We ran r2SCAN with spin-orbit coupling on Rb2AuBi (Cmcm) and found that its share of Rashba's pattern in the conduction edge's spins in r2SCAN is 0.00 % and its valley splitting of the valence edge in r2SCAN is 0.000 meV.